Computed values

- amorphous Si3N4, S on N's site, mean over sites: HSE06 hybrid DFT (remark: this method failed its lab check in oxides; a learned potential made the glass; the carrier often lies away from the defect) transition level above valence band (+2/+1) 0.15 eV, transition level below conduction band (+2/+1) 4.06 eV, transition level above valence band (+1/0) 2.53 eV, transition level below conduction band (+1/0) 1.68 eV
- melt-quenched amorphous Si36.36N18.18O45.45 (at.%), bromine substituting for oxygen (BrO), site-averaged: HSE06 hybrid DFT (remark: this method missed its lab check in oxides; a learned potential made the glass; HSE06 spreads holes too much in silica; only 1 of 6 sites gave a value) vertical level above valence band (charge +1 to 0) 4.86 eV, vertical level below conduction band (charge +1 to 0) 0.20 eV
- melt-quenched amorphous Si0.75Zr0.25O0.444N1.037: r2SCAN+rVV10 (remark: a learned potential made the glass) density 3.673 g/cm³, Young's modulus 173.458 GPa, mean coordination of the cations 4.444, mean bond length 1.866 Å, formation energy -1.739 eV/atom
- melt-quenched amorphous (Al2O3)0.575(GeO2)0.425: r2SCAN+rVV10 (remark: a learned potential made the glass) harmonic heat capacity (500 K) 0.842 J/(g K), harmonic heat capacity (600 K) 0.885 J/(g K)
- amorphous Hf50Al26Zr15La9 oxynitride with 31% N: r2SCAN+rVV10 (remark: a learned potential made the glass) density 7.445 g/cm³, Young's modulus 150.413 GPa, mean coordination of the cations 5.678, mean bond length 2.123 Å, formation energy -2.929 eV/atom
- melt-quenched amorphous Si0.73Mg0.27O0.399N0.888: r2SCAN with HSE06's shift (remark: a learned potential made the glass) calculated Tauc gap 4.652 eV, refractive index at 633 nm 1.893
- melt-quenched amorphous Ga13Ge23Sb23Se41: r2SCAN+rVV10 (remark: a learned potential made the glass) harmonic heat capacity (100 K) 0.206 J/(g K), harmonic heat capacity (150 K) 0.244 J/(g K), harmonic heat capacity (200 K) 0.262 J/(g K), harmonic heat capacity (250 K) 0.271 J/(g K), harmonic heat capacity (300 K) 0.276 J/(g K), harmonic heat capacity (400 K) 0.282 J/(g K)
- melt-quenched amorphous (Al2O3)0.201(Ta2O5)0.188(HfO2)0.347(SiO2)0.264: r2SCAN+rVV10 (remark: a learned potential made the glass) mean Born charge (Al) 3.01 e, mean Born charge (Hf) 4.76 e, mean Born charge (O) -2.12 e, mean Born charge (Si) 3.54 e, mean Born charge (Ta) 5.38 e